{"formula": "monoclinic HfO2 (011) twin boundary, Si on Hf site", "case": "charge 0, one solute atom per 1.13 nm²", "xc": "DD-PBE0", "remark": "not checked against measurements", "energy of the solute at its most stable segregation site minus that on a substitutional site in bulk HfO2 [eV]": -2.11}